grain boundary diffusion of W along the Σ5 (210)[001] symmetric tilt grain boundary in fcc Rh; RPBE (remark: the same calculation in r2SCAN missed its lab check); activation energy for migration of the W–vacancy pair on Rh sites along [001]: 1.35 eV; activation energy for migration of the W–vacancy pair on Rh sites along [1-20]: 1.56 eV; E_m^[001] (W interstitial/interstitialcy): 0.97 eV; E_m^[1-20] (W interstitial/interstitialcy): 1.35 eV